{"compound": "InGaZnO₄ (amorphous)", "system": "O atom (bonded to 1 In, 1 Ga and 1 Zn; 3.19 Å from the defect) at interstitial H (charge -1; as H on metal; nearest metals Zn at 1.6 Å, Zn at 1.8 Å, Ga at 2.6 Å, Zn at 2.7 Å and In at 3.2 Å)", "method": "HSE06 on r2SCAN geometries", "remark": "such values missed their lab check; a learned potential made the glass; usually not the lowest form at this charge", "¹⁷O QCC (C_Q) [MHz]": 5.32}